AlN(0001) surface with three F atoms per four surface Al atoms, surface Al atom (bonded to 3 N and F; 1.8 Å below the adsorbate-free surface's top heavy atom) beside intact adsorbed WF6, surface coverage 1.00 nm⁻² / r2SCAN ΔSCF on r2SCAN+rVV10 geometries (remark: its lab check passed, but had no case like this; the slab has an unscreened polarization field; a bond of the surface opens) / screening component of the substrate-referenced aluminum 2p3/2 binding-energy shift: 0.28 eV